Computed values

## TiP2 in Pnma
DFT (r2SCAN) results
formation energy: -0.9 eV/atom

## TiCoNi2(100) surface in Amm2, no. 38
DFT (r2SCAN) results
adsorption energy of O by r2SCAN: -1.494 eV